Simulation summary

[OsO4(H2O)]⁰(aq), trigonal bipyramidal, singlet by B3LYP-D4/C-PCM with 12 explicit outer waters (remark: a relaxation didn't converge) -> mean bond length from Os to oxo 1.710 Å, mean bond length from Os to water 2.496 Å, number of hydrogen bonds donated to the outer waters 2, number of hydrogen bonds accepted from the outer waters 1
Lu2Cu2In in P4/mbm, r2SCAN structure by HSE06 + Boltzmann transport with a constant mean free path (remark: not checked against measurements) -> transverse orbital magnetoresistance Δρ/ρ (averaged over three axes, with field times mean free path at 100 T nm) 3.3 %, transverse orbital magnetoresistance Δρ/ρ (averaged over three axes, with field times mean free path at 1000 T nm) 48 %, longitudinal orbital magnetoresistance Δρ/ρ (averaged over three axes, with field times mean free path at 100 T nm) 1.2 %, longitudinal orbital magnetoresistance Δρ/ρ (averaged over three axes, with field times mean free path at 1000 T nm) 18 %
amorphous In-Ga-Zn oxide (In:Ga:Zn = 5:1:3), In atom (bonded to 5 O; to 6 O without the defect; 2.33 Å from the defect) at an O vacancy (charge +2; the missing O was bonded to 2 In, 1 Ga and 1 Zn; nearest metals In at 2.3 Å, In at 2.3 Å, Zn at 2.5 Å, Ga at 2.9 Å and In at 3.3 Å) by r²SCAN (remark: such values missed their lab check, which had only other elements; a learned potential made the glass; the structure isn't a minimum in HSE06; includes a lasting rearrangement of the glass) -> quadrupole coupling C_Q of ¹¹⁵In 216 MHz, field-gradient asymmetry η 0.68
HCl on unpassivated, bare Pd(111), coverage 0.95 per nm², reacted: split into Cl (on Pd) and H (on Pd), 1 Cl-H bond opened by RPBE -> shortest bond from adsorbate Cl to surface Pd 2.44 Å
metal-ferroelectric-metal stack of (111)-oriented Pca2_1 Hf0.5Zr0.5O2 and Cr(111) electrodes at zero bias, 6 cation planes thick, ordered alloy, bcc Cr strained to fit the film, abrupt single-domain model, polarization counted from cubic fluorite by RPBE on r2SCAN+rVV10 geometries (remark: the same calculation in HSE06 missed its lab check; the electrode is strained by up to 6.0%; sensitive to spin) -> electron barrier (interface that the polarization points away from) 0.94 eV, electron barrier (interface that the polarization points toward) 1.32 eV, hole barrier (interface that the polarization points away from) 3.21 eV, hole barrier (interface that the polarization points toward) 2.83 eV
isolated slab with 12 metal-atom layers built from bulk ferroelectric Pca21 HfO2 in the (001) orientation, polar axis c, with 1 × (OH⁻ added on the positive face and H⁺ added on the negative face) per 26 Å² cell by r2SCAN+rVV10 (remark: not checked against measurements) -> mean bond length in cation layer 1 (counted from the polarization's positive face) 2.077 Å, mean bond length in cation layer 2 (counted from the polarization's positive face) 2.133 Å, mean bond length in cation layer 3 (counted from the polarization's positive face) 2.131 Å, mean bond length in cation layer 4 (counted from the polarization's positive face) 2.131 Å, mean bond length in cation layer 5 (counted from the polarization's positive face) 2.131 Å, mean bond length in cation layer 6 (counted from the polarization's positive face) 2.130 Å
zinc-blende InP in F-43m, Ir on In's site, net spin 0 μB at charge +2 and 1 μB at charge +1 by r2SCAN + one-dimensional multiphonon theory with HSE06 coupling (remark: such values missed their lab check badly, and real capture can be far faster) -> direct multiphonon capture cross-section at 300 K (hole capture at charge +1) 1.9e-15 cm²
Cl_Ni at the NiAl(110)//Ru(0001) CSL interface, one solute atom per 0.93 nm², matched at 8:15 surface cells, rotated by 30°, Ru strained by -0.2% and -2.2% by r²SCAN (remark: this method missed its lab check; an idealized interface, with no sites tried inside the Ru; the conductor would break within itself first) -> Rice-Wang change in the work of separation per solute atom (negative if embrittling) (solute on the Ru fracture surface) -3.17 eV, change in the work of separation per area (solute on the Ru fracture surface) -0.55 J/m²
amorphous SiO2 surface bearing 4.1 OH groups per nm², inhibitor layer of ethanol (bound by EtOH + OH* → C2H5O* + H2O), 1.45 nm² cell by r2SCAN+rVV10 (remark: this method missed its lab check on layers' densities and losses; one patch of a glass that a learned potential made; the slab has a lower form; this layer may not form) -> reaction energy per added molecule (from 0 to 0.7 per nm²) -0.20 eV, reaction energy per added molecule (from 0.7 to 1.4 per nm²) -0.17 eV, reaction energy per added molecule (from 1.4 to 2.1 per nm²) -0.09 eV, reaction energy per added molecule (from 2.1 to 2.8 per nm²) -0.07 eV, reaction energy per added molecule (from 2.8 to 3.4 per nm²) 0.02 eV, reaction energy per added molecule (from 3.4 to 4.1 per nm²) 0.39 eV
gas-phase reaction NbCl5(NCMe) → NbCl5 + MeCN, NCMe: acetonitrile by a collision-limit estimate on CCSD(T)//PBE0-D3(BJ) (remark: not checked against measurements) -> log10 of an upper bound on the high-pressure rate constant in s⁻¹ (200 °C) 9.0, log10 of an upper bound on the high-pressure rate constant in s⁻¹ (300 °C) 10.4, log10 of an upper bound on the high-pressure rate constant in s⁻¹ (400 °C) 11.3
interstitial H near the interface between nitrided SiO2 and the polar faces of 4H-SiC, 4.9 Å into the 4H-SiC from interface 1, the Si face, (0001), of 4H-SiC against nitrided SiO2, bonded to 1 C + 1 Si at charge +1, bonded to 4 Si at charge -1 by HSE (remark: one site in one model; its depth differs with its charge) -> net spin moment (charge state -1) 0.00 μB, length of the H atom's shortest bond, to Si (charge state -1) 1.775 Å, intrinsic atomic orbital (IAO) charge of the H atom (charge state -1) -0.31 e
InGaZnO4 in P2/m, Mg on Zn's site next to a vacancy of O, with its cations ordered, on the O site with 3 In + 1 Zn neighbours at a mean 2.12 Å, net spin 0 μB at charge +2 and 1 μB at charge +1 by HSE (remark: one charge is never the lowest (negative U); the pair isn't bound at some charges; such values missed their lab check) -> relaxation energy (charge +2, from the geometry of charge +1) 1.03 eV, Huang Rhys factor (charge +2, from the geometry of charge +1) 48, effective phonon energy (charge +2, along the +2/+1 configuration coordinate) 17 meV, effective phonon energy (charge +1, along the +2/+1 configuration coordinate) 16 meV, emission width at 0 K (hole capture at charge +1) 0.41 eV
amorphous TaC with one added Ru atom, relaxed from the largest voids, mean over sites by r²SCAN (remark: this method missed its lab check; a learned potential made the glass; the glass settled further at some sites; other atoms move most in some hops; single hops understate the barrier to diffusion) -> barrier of the easiest single hop 1.38 eV, solution energy at the easiest hop's saddle (against bulk Ru) 1.17 eV
substitutional S on Si sites at the WSi2(110)/TaN(0001) interface (tetragonal WSi2, Ta-terminated WC-type TaN), substituting for Si 1.1 Å from the interface plane, one solute atom per 0.71 nm², matched at 4:9 surface cells, rotated by 0.2°, TaN strained by 3.1% and 2.3% by r²SCAN (remark: not checked against measurements; an idealized interface, with no sites tried inside the TaN) -> segregation energy from a substitutional site in bulk WSi2 (negative if bound) -0.73 eV
the reaction PhEt* + O* → cyclo[C(CHCH3)CHCHCHCHCH]* + OH* on Mo(110), PhEt: ethylbenzene by harmonic transition-state theory on RPBE//rev-vdW-DF2 -> log10 of the forward rate constant in s⁻¹ (200 °C, per site at unit coverages) -2.6, log10 of the forward rate constant in s⁻¹ (300 °C, per site at unit coverages) 0.0, log10 of the forward rate constant in s⁻¹ (400 °C, per site at unit coverages) 1.8, log10 of the backward rate constant in s⁻¹ (300 °C, per site at unit coverages) 7.5
the reaction HCHO* → HCO* + H* on Sc/Si-terminated ScSi(010) (axes c < a < b) by harmonic transition-state theory on rev-vdW-DF2 (remark: this method missed its lab check on barriers) -> log10 of the forward rate constant in s⁻¹ (200 °C) 4.9, log10 of the forward rate constant in s⁻¹ (300 °C) 6.4, log10 of the forward rate constant in s⁻¹ (400 °C) 7.4, log10 of the reaction probability per collision from the gas (300 °C) 0.0
gas-phase DEA reaction ReI3 + e⁻ → ReI2⁻ + I by ωB97M-V//ωB97X-D3(BJ) (remark: not checked against measurements) -> thermochemical threshold energy at 0 K -0.57 eV
initially bare Ru(0001), after adsorbing 15.9 Cl per nm², reaction Cl(g) → Cl(surface), 0.76 nm² cell by r2SCAN+rVV10 (remark: this method missed its lab check; a rebuilt layer, which a real surface needn't reach) -> mean reaction energy (from zero up to this coverage) -2.91 eV
single gas-phase pair of neutral Cr and W atoms, lowest electronic state found, the interaction energy over the bare nuclei's repulsion by scalar-relativistic r2SCAN (remark: not checked against measurements) -> screening function (0.7 Å apart) 0.0181, screening function (0.8 Å apart) 0.0115, screening function (0.9 Å apart) 0.00737
clean W(110) surface, reaction CHO2* → CHO* + O* at a full inhibitor layer of HCOOH (bound by HCOOH → CHO2* + ½ H2; 7.4 per nm²), 1.48 nm² cell by r2SCAN+rVV10 (remark: this method missed its lab check on layers' densities and losses; the products may lie far above their lowest places) -> reaction energy (to the adsorbed products) 1.64 eV
gas-phase reaction SnH3Ph → SnH3 + Ph by a collision-limit estimate on CCSD(T)//PBE0-D3(BJ) (remark: not checked against measurements) -> log10 of an upper bound on the high-pressure rate constant in s⁻¹ (200 °C) -18.4, log10 of an upper bound on the high-pressure rate constant in s⁻¹ (300 °C) -12.1, log10 of an upper bound on the high-pressure rate constant in s⁻¹ (400 °C) -7.7
BN in #216, Cr at an interstitial site by DD-RSH-CAM (remark: a lower state may be missing; this method missed its lab check on levels) -> zero phonon line (hole capture at charge 0) 3.69 eV, relaxation energy (hole capture at charge 0) 0.68 eV, mean phonon energy (hole capture at charge 0) 135 meV, lower bound on the Huang Rhys factor (hole capture at charge 0) 5.1, classical barrier to nonradiative capture (hole capture at charge 0) 3.30 eV, emission peak if radiative (hole capture at charge 0) 3.00 eV
otherwise pristine GaAs(001)-(2×4)β2, reaction Cl* → Cl(g) (desorption of a radical) at a surface As atom, a neighbouring As bears nothing, the dimer is a top one, 2.55 nm² cell by HSE06-D3(BJ)//r2SCAN+rVV10 (remark: not checked against measurements) -> desorption energy 1.88 eV
gaseous BH2N(C(CH3)(NCH3))(CH3) by PBE0-D3(BJ) -> dipole moment 4.02 D, HOMO energy -6.27 eV, theoretical HOMO-LUMO gap 5.92 eV, zero-point energy 404.0 kJ/mol, standard entropy at 298 K 390 J/(mol K)